| formula | symmetry | case | method | remark | surface formation energy [J m-2] |
|---|---|---|---|---|---|
| tetragonal Zr2AuAg | P4mm | (110) surface plane, film thickness 4.9 Å | BEEF-vdW | doubtful: it includes the strain energy of another functional's geometry | 1.43 |
| hexagonal NbPtCu | P-6m2 | (11-20) surface plane, film thickness 8.6 Å | r2SCAN+SOC | doubtful: it includes the strain energy of another functional's geometry | 2.41 |
| orthorhombic InI2 | Pnna | (001) surface plane, film thickness 16.6 Å | AM05 | doubtful: it includes the strain energy of another functional's geometry | 0.01 |
| Zr3Mn2Au | P4/mmm | (110) surface, 4.5 Å film | DFT-PBEsol | - | 1.75 |
| monoclinic ordered Sc2S2.5Se0.5 | C2/m | (010) surface plane, film thickness 5.5 Å | SevenNet-0 (machine-learned potential) | - | 0.82 |
| trigonal SrRuOsO6 | P312 | (11-20) surface plane, film thickness 10.5 Å | mBEEF | doubtful: it includes the strain energy of another functional's geometry | 0.70 |
| orthorhombic NbReS2Te2 | Imm2 | (110) surface plane, film thickness 15.3 Å | PET-MAD-S 1.6 (machine-learned potential) | - | 0.51 |
| orthorhombic YPdGa2 | Cmcm | (010) surface plane, film thickness 15.0 Å | PET-MAD-S 1.6 (machine-learned potential) | - | 1.24 |
| trigonal CaAg2Se2 | P-3m1 | (11-20) surface plane, film thickness 6.4 Å | r2SCAN+D4 | doubtful: it includes the strain energy of another functional's geometry | 0.72 |
| hexagonal Ca2Cu2AsSb | P-6m2 | (11-20) surface plane, film thickness 4.3 Å | r2SCAN+rVV10 | - | 1.07 |
| orthorhombic MnCo5Ga6 | Immm | (001) surface plane, film thickness 12.0 Å | DFT-r2SCAN | - | 1.38 |
| Ni8In | I4/mmm | (100) surface, 7.6 Å film | DFT-r2SCAN | - | 2.30 |
| tetragonal NaMg2InSe4 | I-42m | (100) surface plane, film thickness 6.2 Å | PBEsol+D3 | doubtful: it includes the strain energy of another functional's geometry | 0.76 |
| Fe3PdNi6 | P21/m | (001) surface, 8.2 Å film | DFT-PBEsol | - | 2.36 |
| orthorhombic CaPdAs2 | Cmcm | (001) surface plane, film thickness 6.9 Å | DFT-HSE06 | doubtful: it includes the strain energy of another functional's geometry | 0.54 |
| tetragonal Y2Pd2In | P4/mbm | (100) surface plane, film thickness 3.8 Å | optB86b-vdW | doubtful: it includes the strain energy of another functional's geometry | 1.48 |
| Cd4ZnS5 | Imm2 | (100) surface, 8.1 Å film | SG4 | doubtful: it includes the strain energy of another functional's geometry | 0.37 |
| tetragonal Zr2N | I41/amd | (001) surface plane, film thickness 11.9 Å | r2SCAN+rVV10 | - | 2.04 |
| SnBr2 | P63/m | (10-10) surface, 14.3 Å film | DFT (LDA) | doubtful: it includes the strain energy of another functional's geometry | 0.12 |
| beta-WP2 | - | (100) surface plane, film thickness 9.5 Å | DFT-PBEsol | - | 2.66 |
| tetragonal V4Fe5Ga | P4/mmm | (110) surface plane, film thickness 8.0 Å | DFT-r2SCAN | doubtful | 2.07 |
| Sc2O | P-3m1 | (11-20) surface, 6.4 Å film | DFT-r2SCAN | - | 1.29 |
| orthorhombic LaInOSe2 | Aem2 | (110) surface plane, film thickness 7.9 Å | DFT-r2SCAN | - | 0.62 |
| SrCaNiZn | R3m | (11-20) surface, 4.2 Å film | r2SCAN+rVV10 | - | 0.75 |